1. amorphous In-Ga-Zn-O (In:Ga:Zn = 1:4:1), Ga atom (neighbours O at 1.81, 1.81 and 1.84 Å; H at 1.57 Å; nearest metal Ga at 3.01 Å; 1.57 Å from the defect) at interstitial H (charge -1; as H on metal; nearest metals Ga at 1.6 Å, Ga at 1.8 Å, Zn at 2.8 Å, Ga at 3.1 Å and In at 3.2 Å): r²SCAN (remark: not checked against measurements; a learned potential made the glass; usually not the lowest form at this charge; without the cell's charged background, about 0.2 eV higher per unit of positive charge; with the core hole its sign may differ) initial-state Ga 1s binding-energy shift (relative to its element's mean in the defect-free film) -0.14 eV, initial-state Ga 1s binding-energy shift (relative to the same atom without the defect) -0.13 eV